Simulation summary

Q: What does r2SCAN give for a-SiO2/largely crystalline HfO2 with a mixed CeO_x–PoO_x layer (50% Ce, 50% Po) (remark: a learned potential made the glass)?
A: The added thickness is 3.074 Å and the energy per cation from its crystalline oxide is 0.263 eV.